First-principles data

formula; symmetry; system; theory; result
In4Ga2P3Sb3; Cm; +1.6% biaxial strain in the (001) plane; GGA-PBEsol; "length of lattice vector a 14.30 angstrom; cell length b 4.347 angstrom; cell length c 12.01 angstrom; mass density 5.191 g/cm³; mean nearest-neighbour (NN) spacing 2.545 angstrom; shortest Ga nearest-neighbour distance 2.406 angstrom"
CoAg2Al3; P3m1; -1% uniaxial strain along [1-100]; GGA-PBE; "length of lattice vector a 2.869 angstrom; cell length c 12.85 angstrom; mass density 6.395 g/cm³; mean nearest-neighbour (NN) spacing 2.614 angstrom; shortest Al nearest-neighbour distance 2.427 angstrom; longest Al–neighbour distance in the first coordination sphere 2.904 angstrom"
Sr2TiNbO6; P4/mmm; -; GGA-PBE; "length of lattice vector a 4.007 angstrom; cell length c 8.007 angstrom; mass density 5.322 g/cm³; mean nearest-neighbour (NN) spacing 2.149 angstrom; shortest Nb nearest-neighbour distance 2.004 angstrom; longest Nb–neighbour distance in the first coordination sphere 2.010 angstrom"
trigonal MgNSbSi; P3m1, #156; +2% [0001] uniaxial strain; GGA-PBEsol; "length of lattice vector a 3.743 angstrom; cell length c 6.541 angstrom; mass density 3.938 g/cm³; mean nearest-neighbour (NN) spacing 2.043 angstrom; shortest N nearest-neighbour distance 1.714 angstrom; longest N–neighbour distance in the first coordination sphere 1.714 angstrom"
trigonal AuCrTe2; P-3m1, #164; (11-20)-plane biaxial strain: -1%; GGA-PBE; "length of lattice vector a 4.304 angstrom; cell length c 5.842 angstrom; mass density 8.833 g/cm³; mean nearest-neighbour (NN) spacing 2.823 angstrom; shortest Te nearest-neighbour distance 2.791 angstrom; longest Te–neighbour distance in the first coordination sphere 2.997 angstrom"
orthorhombic HfSiTa; Amm2, #38; +3% [010] uniaxial strain; GGA-PBE; "length of lattice vector a 4.413 angstrom; cell length b 3.631 angstrom; cell length c 13.24 angstrom; mass density 12.13 g/cm³; mean nearest-neighbour (NN) spacing 2.786 angstrom; shortest Ta nearest-neighbour distance 2.712 angstrom"
NdLaCo10; Pmmm; -1.5% biaxial strain in the (100) plane; GGA-PBE; "length of lattice vector a 4.022 angstrom; cell length b 4.887 angstrom; cell length c 8.550 angstrom; mass density 8.620 g/cm³; mean nearest-neighbour (NN) spacing 2.496 angstrom; shortest La nearest-neighbour distance 2.876 angstrom"
hexagonal NbS2Se2Ti; P-6m2, #187; under 1.5 GPa; PBE+D3(BJ); "length of lattice vector a 3.348 angstrom; cell length c 11.91 angstrom; mass density 5.214 g/cm³; mean nearest-neighbour (NN) spacing 2.501 angstrom; average nearest-neighbor distance at the 6-coordinate Ti site 2.530 angstrom"